Within TM, W₂Zr₂S₇Se (P3m1, trigonal) (remark: doubtful: it includes the strain energy of another functional's geometry) is found to have a heat of formation of -1.06 eV atom⁻¹.